Computed values

the reaction Mo((CH3)3CN)2Cl2(g) + chd(g) → Mo(s) + C6H6(g) + 2 CH3C(CH3)NH(g) + C2H4(g) + 2 HCl(g) (chd: 1,3-cyclohexadiene) was studied in ωB97M-V with measured sublimation enthalpies (remark: this method missed its lab check), where its change in enthalpy on reaction, ΔH, at 298 K equals 1.25 eV.
Within CCSD(T) with measured sublimation enthalpies, the reaction Ru(C6H6)(tmm)(g) + 8 N2O(g) → Ru(s) + C6H6(g) + 4 CO2(g) + 3 H2(g) + 8 N2(g) (tmm: trimethylenemethane) is found to have a change in enthalpy on reaction, ΔH, at 298 K of -25.43 eV.
the reaction Ir(acac)(CO)2(g) + 1/2 chd(g) → Ir(s) + Hacac(g) + 1/2 C6H6(g) + 2 CO(g) (Hacac: acetylacetone (enol), acac: acetylacetonate, chd: 1,3-cyclohexadiene) was studied in CCSD(T) with measured sublimation enthalpies, where its change in enthalpy on reaction, ΔH, at 298 K equals 0.67 eV.
Within CCSD(T) with measured sublimation enthalpies, the reaction Rh(cod)Cp(g) + 13 O2(g) → Rh(s) + 13 CO2(g) + 17/2 H2(g) (cod: 1,5-cyclooctadiene) is found to have a change in enthalpy on reaction, ΔH, at 298 K of -55.34 eV.